At the PBEsol level, ZnLiKTe$_2$ (100) in I$\bar{4}$m2, no. 119 (13.0 Å film) shows a surface energy of 0.40 J/m².
According to EAM (force field), NiPd$_2$Co$_2$ (110) in I4mm, no. 107 (3.7 Å film) has a surface energy of 1.83 J/m².
According to PET-OMat-S (machine-learned potential), Cu$_3$Pt$_4$W (100) in I4/mmm, no. 139 (3.9 Å film) has a surface energy of 1.84 J/m².
At the r2SCAN level, Zn$_2$CaSr$_3$ (110) in P4/mmm, no. 123 (10.9 Å film) shows a surface energy of 0.52 J/m².
According to PET-OMat-S (machine-learned potential), Rh$_3$Ta$_2$ (010) in Fdd2, no. 43 (6.6 Å film) has a surface energy of 2.53 J/m².
At the HISS level, copper germanide (100) in I4/mmm, no. 139 (11.0 Å film) (remark: doubtful: it includes the strain energy of another functional's geometry) shows a surface energy of 1.19 J/m².
At the rev-vdW-DF2 level, AlPt$_2$Co$_3$ (101) in P4/mmm, no. 123 (10.4 Å film) (remark: doubtful: it includes the strain energy of another functional's geometry) shows a surface energy of 2.35 J/m².
According to HSE06, MoRh$_2$O$_6$ (001) in P4$_2$/mnm, no. 136 (13.5 Å film) (remark: doubtful: it includes the strain energy of another functional's geometry) has a surface energy of 1.55 J/m².